First-principles data

Compound  Symmetry  System  Method  Remark  Surface energy [J/m2]
Zr5Al3  I4/mcm  (101) surface, 9.6 Å film  GGA-PBEsol  -  1.82
TiSrO3  R-3  (10-11)-oriented surface, 17.8 Å film  r2SCAN+D3(BJ)  -  0.97
fluorite-type FeSi2  -  (110)-oriented surface, 3.8 Å film  PET-OMAD-S (machine-learned potential)  -  1.73
ordered In0.25Al0.75Sb  R3m  (11-20)-oriented surface, 6.6 Å film  HSE06  -  0.58
BiSc2La2Sb  I4mm  (100)-oriented surface, 9.0 Å film  AM05  -  1.09
Sc2RhPd  P4/mmm  (110) surface, 11.3 Å film  vdW-DF-cx  doubtful: it includes the strain energy of another functional's geometry  1.74
Al2Ta3ZrC2  P3m1  (11-20)-oriented surface, 7.8 Å film  r2SCAN+SOC  doubtful: it includes the strain energy of another functional's geometry  2.68
HfSr2S4  Pbam  (100)-oriented surface, 18.2 Å film  PET-MAD-S 1.6 (machine-learned potential)  -  0.97
SnInRh2  I4/mmm  (100)-oriented surface, 8.7 Å film  MACE-MPA-0 (machine-learned potential)  doubtful  0.65
Zn4HgS4Se  Imm2  (100)-oriented surface, 7.8 Å film  Stillinger-Weber (force field)  -  1.00
SnNbZr  I4/mmm  (001)-oriented surface, 15.4 Å film  rMS-RPBEl  doubtful: it includes the strain energy of another functional's geometry  1.27
PdCa2  P-62m  (10-10)-oriented surface, 20.5 Å film  r²SCAN  -  0.51
ordered W0.5Mo0.5Al  P4mm  (110)-oriented surface, 9.1 Å film  GGA-PBEsol  -  2.11
LaPd6Te2  I4mm  (100) surface, 6.2 Å film  r²SCAN  -  0.94
ZnIr6Ti5  Immm  (001)-oriented surface, 6.2 Å film  HSE06  doubtful: it includes the strain energy of another functional's geometry  2.78
Nb2Mn3Al  P63/mmc  (10-10) surface, 4.2 Å film  HSE06  doubtful: it includes the strain energy of another functional's geometry  2.19
PtRh2  P-3m1  (0001)-oriented surface, 6.6 Å film  r2SCAN+SOC  -  2.45
PdPt3W2  Pmm2  (110)-oriented surface, 6.8 Å film  mBEEF  doubtful: it includes the strain energy of another functional's geometry  2.13
IrN2  P2_1/c  (001)-oriented surface, 4.6 Å film  r²SCAN  doubtful  0.62
In2CuAgNi2  P3m1  (11-20)-oriented surface, 4.3 Å film  TM  doubtful: it includes the strain energy of another functional's geometry  1.34
WTaO4  Pmn2_1  (100)-oriented surface, 8.3 Å film  HSE12s+SOC  doubtful: it includes the strain energy of another functional's geometry  1.31
Ni2V3  I4/mmm  (110)-oriented surface, 7.0 Å film  BLYP  doubtful: it includes the strain energy of another functional's geometry  2.23
AuCuCs2Br6  I4/mmm  (100)-oriented surface, 11.3 Å film  PET-OMAD-S+D3(BJ) (machine-learned potential)  -  0.32
Ga3IrCa  I4mm  (100)-oriented surface, 8.4 Å film  optB88-vdW  doubtful: it includes the strain energy of another functional's geometry  0.94